First-principles data

compound; space group; system; theory; remark; net magnetic moment [μB/atom]
ScTiCo2; Fm-3m; (110) surface, 8.5 Å film; DFT-r2SCAN; doubtful; 0.12
(10-11)-oriented Co1 O6 Pt2 surface; P-31m; 12.0 Å film; DFT-PBEsol; -; 0.34
Cr1 F6 Na1 Rb2; Fm-3m; -; r2SCAN+rVV10; -; 0.30
Fe2Pd8Sb; C2/m; (001) surface, 11.8 Å film; DFT-r2SCAN; -; 0.77
(010)-oriented Ag2 Cr2 Mn1 S6 surface; C2/m; 5.1 Å film; DFT (LDA); -; 0.51
Co1 Hf3 Ta1 Zr1; Imm2; -; DFT-r2SCAN; -; 0.12
(110)-oriented Al5 Co4 Pt1 surface; P4/mmm; 7.9 Å film; DFT (LDA); -; 0.03
(110)-oriented Co4 Ni1 Pd1 surface; Amm2; 5.4 Å film; AM05; -; 1.33